First-principles data

[HSE06 on r2SCAN geometries] amorphous indium-zinc oxide (5:1 In:Zn), In atom (with a share of the trapped electrons; neighbours O at 2.13, 2.13, 2.23 and 2.33 Å; nearest metal In at 2.85 Å; 3.5 Å from the defect) at interstitial H (charge -1; as a hydroxyl; nearest metals Zn at 2.5 Å, In at 2.6 Å, In at 2.9 Å, In at 2.9 Å and In at 3.0 Å) (remark: such values missed their lab check, which had only other elements; a learned potential made the glass; it may ionize in a larger cell; metals trap two of the electrons, and in HSE06 such forms are almost never as stable as charge +1; the sign means little, as η is near 1): nuclear quadrupole interaction constant C_Q(¹¹⁵In) = -241 MHz, quadrupolar asymmetry = 0.93
[r2SCAN+rVV10//rev-vdW-DF2] reaction Ti(CH3)Cl3* → TiCl3* + CH3* on Al-terminated γ-TiAl(110) precovered with 3.7 CH3CH(CH2)CH3 per nm², 1.37 nm² surface supercell (remark: the same calculation in rev-vdW-DF2 missed its lab check on clean surfaces' barriers; the saddle has no imaginary mode on a rigid slab; the layer rearranges into a higher form than its reference, and a lower one may exist; may include a further rebuilding of the surface; the slab's lower magnetic state isn't used): ETS(covered) − ETS(clean), both relative to the gas phase = 1.90 eV
[PBE0-D3(BJ)//ωB97X-D3(BJ)] gaseous Ti(OMe)4(AsH3), name: (arsine)tetramethoxotitanium (remark: not checked against measurements): first vertical ionization energy = 9.06 eV, first adiabatic ionization energy (cation fragmented but still loosely held together) = 7.09 eV, EA_ad (anion is a loosely bound fragment complex) = 0.47 eV, VDE (fragmented anion, loosely held together) = 1.31 eV
[rev-vdW-DF2] adsorbed Rh monomer on the clean (001) surface of beta-Mo2N: minimum adatom–N distance at the TS of the lowest-barrier hop = 1.98 Å, saddle-point height over the outermost atom of the clean surface, lowest-energy hopping path = 1.50 Å, Bader charge at the saddle point for the most favorable hop = -0.23 e, absolute Hirshfeld spin moment of the adatom at the saddle point of the easiest hop = 0.00 μ_B
[HSE06+D3(BJ)//r2SCAN+rVV10] Rh adatom (single, isolated) on monolayer h-BN (remark: the same calculation in r2SCAN+rVV10 missed its lab check on metal adatoms): ΔE_ads from the free atom (negative = exothermic) = -0.890 eV
[LAK on r2SCAN geometries] non-crystalline In–Ga–Zn oxide with [In]:[Ga]:[Zn] = 5:1:3, In atom (bonded to 5 O at 2.08 to 2.21 Å), quenched structure 6, no defects (remark: such values missed their lab check, which had only other elements; a learned potential made the glass): nuclear quadrupole interaction constant C_Q(¹¹⁵In) = 287 MHz
[DFT (LDA)] a bilayer of WSSe (S-W-Se from the bottom) on WSSe (Se-W-S from the bottom) in AbA AbA stacking, under a vertical pressure of 8 GPa, sites lettered from the bottom, anions in capitals (remark: not checked against measurements): stacking energy (enthalpy) relative to AbA BcB = 356.88 meV per unit cell, interlayer distance between facing atomic planes = 3.073 Å
[PBEsol ΔSCF on r2SCAN+rVV10 geometries] clean 4H-SiC (11-20), surface C atom (bonded to 3 Si, and to In of the adsorbate; level with the adsorbate-free surface's top heavy atom) beside reacted InMe3 (split into CH3In (on C and Si), CH3 (on Si) and CH3 (on C)), adsorbate coverage of 0.93 per nm² (remark: its lab check passed, but had no case like this; other products may be lower): BE(C 1s) relative to E_vac of the surface prior to adsorption (single-line experimental calibration) = 288.29 eV, C 1s core-level shift with respect to the substrate line = 0.19 eV